First-principles data

## decomposition of SiH3Cl* to SiH2Cl* + H* over silicon-terminated NiSi2(111) with preadsorbed chlorine (9.5 atoms/nm²), slab area 1.15 × 10⁻¹⁴ cm² per cell
r²SCAN+rVV10//rev-vdW-DF2 results
remark: not checked against measurements; the surface itself rearranges; the layer rearranges into a higher form than its reference, and a lower one may exist
reaction energy for separately adsorbed reactants and products: 0.65 eV